Calculations on an O atom (bonded to 2 In and 1 Ga; 2.95 Å from the defect) at interstitial H (charge +1; as a hydroxyl; nearest metals In at 2.6 Å, Ga at 2.6 Å, In at 2.7 Å, In at 2.8 Å and In at 3.5 Å) in amorphous In-Ga oxide (In:Ga = 2:1) with r²SCAN (remark: such values missed their lab check; a learned potential made the glass) yield a C_Q (e²qQ/h) of ¹⁷O of 4.83 MHz and an asymmetry η_Q of the quadrupole coupling tensor of 0.76.
Calculations on an O atom (bonded to 3 Ga; 3.43 Å from the defect) at an O vacancy with one H 2.6 Å away (charge -1; as H on metal; the missing O was bonded to 4 Ga; the metals nearest to the vacant site are Ga at 1.5 Å, Ga at 1.8 Å, Ga at 2.3 Å, Ga at 2.3 Å and Ga at 3.3 Å) in Ga2O3 in the amorphous phase with r²SCAN (remark: such values missed their lab check; a learned potential made the glass; metals trap two of the electrons) yield a C_Q (e²qQ/h) of ¹⁷O of 5.69 MHz and an asymmetry η_Q of the quadrupole coupling tensor of 0.41.